First-principles data

- wurtzite AlN (P63mc), Hf on Al's site next to O on N's site, charge +1, spin 1/2, about C1 symmetry, nucleus: Al with 4 N at 1.88 to 1.90 Å, 5.28 Å from the atom with the most spin: PBEsol on HSE06 geometries (remark: the isotropic part lacks core polarization) isotropic hyperfine parameter a for ²⁷Al 35.3 MHz, ²⁷Al anisotropic hyperfine constant b (A∥ = a + 2b) 1.44 MHz
- alpha-Al2O3 (R-3c), Be on Al's site, charge 0, spin 1/2, about C1 symmetry, nucleus: Al with 6 O at 1.85 to 1.96 Å, 1.9 Å from the atom with the most spin: PBEsol on HSE06 geometries (remark: the isotropic part lacks core polarization) isotropic hyperfine parameter a for ²⁷Al -14.5 MHz, ²⁷Al anisotropic hyperfine constant b (A∥ = a + 2b) 0.72 MHz